Computed values

Formula, Space group, Case, Theory, Remark, Result
Pb5Se2Te3, R-3m, "(11-20) surface, 6.7 Å film", r²SCAN, -, E_surf 0.47 J/m^2
YCuS2, No. 156, -, SevenNet-l3i5+D3(BJ) (machine-learned potential), without LO-TO splitting, highest optical phonon frequency at Γ 361 cm-1
NiCO5, No. 1, "neutral point defect O_{i}, 35 atoms/cell", DD-r2SCANH, -, largest local magnetic moment (spin contribution) 1.658 μB
HfFe5, No. 216, "point defect Sc_{Hf}, 1 of 4 replaced", GGA-PBEsol, -, length of lattice vector a 6.693 Å; average distance from the dopant site to its 16 nearest neighbors 2.804 Å; ΔV_atom/V_atom -0.087 %
Ti3Cu3S8, No. 166, -, LDA, -, density of states N(E) averaged over approximately EF ± 0.4 eV 0.408 states/eV per atom
Sr4Ca3Au2 (010) surface, No. 12, film 4.1 angstroms in thickness, BEEF-vdW, doubtful: it includes the strain energy of another functional's geometry, E_surf 0.44 J/m^2
TiCoAl (100) surface, No. 107, film 5.6 angstroms in thickness, r²SCAN, -, E_vac − EF 3.65 eV
NiO, R-3m, "As substituting for O, 1 in 14", GGA-PBEsol, doubtful, total spin moment per cell 0.037 μB; largest local magnetic moment (spin contribution) 1.287 μB
AgIn5, -, "film with its surfaces parallel to the (010) planes, with a thickness of about 13 Å", r²SCAN, doubtful, density of states N(E) averaged over approximately EF ± 0.2 eV 0.404 states/eV per atom
Pt2GaSi (001) surface, No. 11, film 18.7 angstroms in thickness, GGA-PBEsol, -, E_surf 1.50 J/m^2
CaMg2MnSe4, No. 69, "neutral point defect V_{Mn}, 32 atoms/cell", GGA-PBEsol, -, calculated largest gap near EF 0.493 eV; calculated occupied-unoccupied gap 0.000 eV
TiMoN (110) surface, No. 109, film 7.4 angstroms in thickness, r2SCAN+rVV10, -, E_vac − EF 3.57 eV
TaCu2Al, P4/mmm, -, optB88-vdW, -, density of states N(E) averaged over approximately EF ± 0.2 eV 0.489 states/eV per atom; mean magnitude of the group velocity on the Fermi surface 5.890 10⁵ m/s
FeV2O4, No. 227, -, HISS, -, largest local magnetic moment (spin contribution) 3.495 μB
CaYPt2, No. 123, "neutral point defect V_{Pt}, 32-atom simulation cell, with respect to the elemental phases", r²SCAN, doubtful, formation enthalpy 1.89 eV
Fr2ZnTe2, No. 15, "neutral point defect V_{Zn}, 30-atom simulation cell, with respect to the elemental phases", r2SCAN+D3(BJ)-ATM, doubtful: it includes the strain energy of another functional's geometry, formation enthalpy 2.73 eV